With r2SCAN+rVV10, we obtain for a surface O atom (bonded to 2 Al, and to Zr of the adsorbate; level with the adsorbate-free surface's top heavy atom; one of 2 alike) beside the adsorbed product of the step O-H* + O-Zr(NMe2)3* → (O)2Zr(NMe2)2* + HNMe2 (earlier: Zr(NMe2)4 binds at O-H and loses NMe2 as HNMe2) on hydroxylated α-Al2O3(0001) (15.3 bridging OH/nm²) (adsorbed at a surface density of 0.73 × 10¹⁴ per cm²) (remark: the product may have lower forms) a d_min(O–Al) of 1.79 Å, a max. O-Al bond distance of 1.94 Å and an O–Zr bond length to the adsorbate of 1.94 Å.